SrFe2ZrO6 (P4/mmm), at 9 GPa / DFT (r2SCAN) / magnetic moment 0.21 μB/atom
LiCrF3 (P213) / revPBE / magnetic moment 0.80 μB/atom
CuAu-I-type PtMn, -1% biaxial strain in the (110) plane / DFT (r2SCAN) (remark: not the ground state) / magnetic moment 2.22 μB/atom
CoPt2NiAl4 (I4mm), +2% biaxial strain in the (001) plane / DFT (r2SCAN) / magnetic moment 0.18 μB/atom